{"compound": "Mg-Cu-Tl compound Mg₃Cu₂Tl", "space_group": "P4/mmm, no. 123", "method": "PET-OMAD-S (machine-learned potential)", "VRH shear modulus G [GPa]": 19.83, "Young's modulus (Voigt–Reuss–Hill average) [GPa]": 52.80, "elastic stiffness c11 [GPa]": 83.04, "elastic stiffness c12 [GPa]": 42.66, "elastic stiffness c13 [GPa]": 41.90, "elastic stiffness c33 [GPa]": 59.29}
{"compound": "TaBiSrBaO₆", "space_group": "R3, no. 146", "method": "r²SCAN+D3(BJ)-ATM", "conduction-band effective mass [m₀]": 0.63}